First-principles data

4H-SiC in P6₃mc, hexagonal, hydrogen in an interstitial position, 4H polytype, charge +1, Cs symmetry, local vibrational mode: the highest of 3, mainly a stretch of C-H by DFT-r2SCAN -> share of the mode's kinetic energy (on the defect's H) 0.92, share of the mode's kinetic energy (on a C 1.11 Å from the defect's H) 0.08, angle of the motion from the c axis (for the defect's H) 85 degrees
alpha-Al₂O₃, silicon atom occupying an aluminum lattice site paired with hydrogen in an interstitial position, charge 0, C1 symmetry, local vibrational mode: the 2nd highest of 3, a bend or wag of H across its bond to Si by DFT-r2SCAN (remark: the structure may be metastable in r2SCAN) -> share of the mode's kinetic energy (on the defect's H) 0.85, share of the mode's kinetic energy (on an O 1.83 Å from the defect's Si) 0.06, share of the mode's kinetic energy (on the defect's Si) 0.03, angle of the motion from the c axis (for the defect's H) 63 degrees
α-GaN, aluminum atom occupying a gallium lattice site paired with a native nitrogen interstitial, charge -1, C1 symmetry, local vibrational mode: the highest of 8 by DFT-r2SCAN -> share of the mode's kinetic energy (on the defect's N) 0.69, share of the mode's kinetic energy (on an N 1.49 Å from the defect's N) 0.26, angle of the motion from the c axis (for the defect's N) 68 degrees
HfZrO₄ in Pc, monoclinic, fluorine atom occupying an oxygen lattice site paired with hydrogen in an interstitial position, polar orthorhombic phase, Hf and Zr in alternate (001) planes, charge -2, at a 3-fold site of O, C1 symmetry, local vibrational mode: the highest of 3 by DFT-r2SCAN -> share of the mode's kinetic energy (on the defect's H) 0.99